r²SCAN run on La5Mg2 (C2/m) finished: elastic modulus c11 = 42.7 GPa, elastic modulus c12 = 17.6 GPa, elastic modulus c13 = 16.7 GPa, elastic modulus c22 = 46.8 GPa, elastic modulus c23 = 23.5 GPa, elastic modulus c33 = 48.9 GPa
r²SCAN run on La2Pd4ZnSi3 (P-4m2) finished: elastic modulus c11 = 190 GPa, elastic modulus c12 = 64.0 GPa, elastic modulus c13 = 110 GPa, elastic modulus c33 = 165 GPa, elastic modulus c44 = 48.8 GPa, elastic modulus c66 = 16.2 GPa
r²SCAN+rVV10 run on Cu(HSeO3)2·2H2O (P21/c) finished: elastic modulus c11 = 44.5 GPa, elastic modulus c12 = 23.8 GPa, elastic modulus c13 = 16.2 GPa, elastic modulus c22 = 45.6 GPa, elastic modulus c23 = 24.5 GPa, elastic modulus c33 = 75.1 GPa
r²SCAN run on K3SiF7 (P4/mbm) finished: elastic modulus c11 = 45.1 GPa, elastic modulus c12 = 32.1 GPa, elastic modulus c13 = 24.5 GPa, elastic modulus c33 = 72.9 GPa, elastic modulus c44 = 25.5 GPa, elastic modulus c66 = 25.6 GPa
r²SCAN run on LaAu2Ge2 (I4/mmm) finished: elastic modulus c11 = 155 GPa, elastic modulus c12 = 52.2 GPa, elastic modulus c13 = 84.4 GPa, elastic modulus c33 = 152 GPa, elastic modulus c44 = 46.1 GPa, elastic modulus c66 = 24.1 GPa
r²SCAN run on Mg5Rh (C2/m) finished: elastic modulus c44 = 54.8 GPa, elastic modulus c55 = 36.4 GPa, elastic modulus c66 = 51.5 GPa, elastic modulus c15 = -13.5 GPa, elastic modulus c25 = -7.8 GPa, elastic modulus c35 = 27.3 GPa
r²SCAN run on CaZrTi2O7 (C2) finished: elastic modulus c44 = 40.7 GPa, elastic modulus c55 = 54.2 GPa, elastic modulus c66 = 44.1 GPa, elastic modulus c15 = 10.5 GPa, elastic modulus c25 = 32.3 GPa, elastic modulus c35 = 5.7 GPa
r²SCAN run on SrCuVO4(OH) (P212121) finished: elastic modulus c44 = 32.7 GPa, elastic modulus c55 = 29.9 GPa, elastic modulus c66 = 53.7 GPa
r²SCAN run on ScZr2Pd2 (P4/mbm) finished: elastic modulus c11 = 157 GPa, elastic modulus c12 = 121 GPa, elastic modulus c13 = 103 GPa, elastic modulus c33 = 172 GPa, elastic modulus c44 = 42.5 GPa, elastic modulus c66 = 47.0 GPa
r²SCAN run on Ca2RhSn2 (C2/m) finished: elastic modulus c11 = 85.3 GPa, elastic modulus c12 = 38.9 GPa, elastic modulus c13 = 42.1 GPa, elastic modulus c22 = 98.2 GPa, elastic modulus c23 = 47.1 GPa, elastic modulus c33 = 91.3 GPa
r²SCAN+U run on MnCrV4O12 (P1) finished: elastic modulus c44 = 27.9 GPa, elastic modulus c55 = 33.9 GPa, elastic modulus c66 = 33.0 GPa, elastic modulus c14 = 0.0 GPa, elastic modulus c15 = -1.4 GPa, elastic modulus c16 = 4.0 GPa
r²SCAN+rVV10 run on La4N2Te2S (C2/m) finished: elastic modulus c44 = 21.1 GPa, elastic modulus c55 = 25.8 GPa, elastic modulus c66 = 43.4 GPa, elastic modulus c15 = -1.1 GPa, elastic modulus c25 = -5.8 GPa, elastic modulus c35 = 2.7 GPa
r²SCAN run on TaCrP4 (Cm) finished: elastic modulus c11 = 327 GPa, elastic modulus c12 = 34.3 GPa, elastic modulus c13 = 71.9 GPa, elastic modulus c22 = 213 GPa, elastic modulus c23 = 93.7 GPa, elastic modulus c33 = 282 GPa
r²SCAN+rVV10 run on C4H8CdF4MoN2O4 (P3221) finished: elastic modulus c11 = 58.9 GPa, elastic modulus c12 = 28.3 GPa, elastic modulus c13 = 16.1 GPa, elastic modulus c33 = 24.2 GPa, elastic modulus c44 = 10.1 GPa, elastic modulus c14 = 0.9 GPa
r²SCAN run on Sc5Ir6In (Immm) finished: elastic modulus c11 = 306 GPa, elastic modulus c12 = 138 GPa, elastic modulus c13 = 111 GPa, elastic modulus c22 = 277 GPa, elastic modulus c23 = 137 GPa, elastic modulus c33 = 305 GPa
r²SCAN run on ordered Hf0.5Zr0.5Si (Amm2) finished: elastic modulus c44 = 90.8 GPa, elastic modulus c55 = 83.1 GPa, elastic modulus c66 = 159 GPa
r²SCAN run on Ca2NiRhGe4 (Amm2) finished: elastic modulus c11 = 124 GPa, elastic modulus c12 = 95.1 GPa, elastic modulus c13 = 36.5 GPa, elastic modulus c22 = 158 GPa, elastic modulus c23 = 49.3 GPa, elastic modulus c33 = 91.8 GPa
r²SCAN+U run on CoCrO4 (Pnma) finished: elastic modulus c44 = 9.1 GPa, elastic modulus c55 = 30.5 GPa, elastic modulus c66 = 19.9 GPa
r²SCAN run on NbCoRuRh (Pmmm) finished: elastic modulus c11 = 356 GPa, elastic modulus c12 = 213 GPa, elastic modulus c13 = 210 GPa, elastic modulus c22 = 308 GPa, elastic modulus c23 = 154 GPa, elastic modulus c33 = 366 GPa
r²SCAN run on FePt3Cu2 (Cmmm) finished: elastic modulus c11 = 296 GPa, elastic modulus c12 = 171 GPa, elastic modulus c13 = 190 GPa, elastic modulus c22 = 297 GPa, elastic modulus c23 = 186 GPa, elastic modulus c33 = 252 GPa
r²SCAN run on BaRuO4 (P21/c) finished: elastic modulus c11 = 107 GPa, elastic modulus c12 = 25.2 GPa, elastic modulus c13 = 24.4 GPa, elastic modulus c22 = 90.0 GPa, elastic modulus c23 = 29.3 GPa, elastic modulus c33 = 86.0 GPa
r²SCAN+U run on CrSn(SO4)2 (C2/m) finished: elastic modulus c44 = 13.5 GPa, elastic modulus c55 = 18.1 GPa, elastic modulus c66 = 14.5 GPa, elastic modulus c15 = 10.9 GPa, elastic modulus c25 = 6.3 GPa, elastic modulus c35 = 2.7 GPa
r²SCAN run on Zr3Ni4As4 (Pm) finished: elastic modulus c44 = 79.7 GPa, elastic modulus c55 = 55.0 GPa, elastic modulus c66 = 75.9 GPa, elastic modulus c15 = -3.3 GPa, elastic modulus c25 = -2.7 GPa, elastic modulus c35 = -12.5 GPa
r²SCAN run on Pt2GaSi (P21/m) finished: elastic modulus c11 = 285 GPa, elastic modulus c12 = 170 GPa, elastic modulus c13 = 127 GPa, elastic modulus c22 = 192 GPa, elastic modulus c23 = 128 GPa, elastic modulus c33 = 243 GPa